First-principles data

Formula	Case	Functional	Remark	Energy relative to the bulk rutile (P42/mnm) phase without strain [meV per cation]	Energy of the equally strained crystal that it was cut from relative to the bulk rutile (P42/mnm) phase without strain [meV per cation]
freestanding anatase (I41/amd) TiO₂ (101) slab with 4 cation layers	+2% equibiaxial strain, adsorbate-free	LDA on r²SCAN+rVV10 geometries	not checked against measurements; these methods wrongly put other TiO2 phases below rutile	270.4	8.8